{"compound": "KCuTe", "space_group": "Cmcm", "method": "r²SCAN", "remark": "without LO-TO splitting", "top zone-centre optical mode [cm^-1]": 280}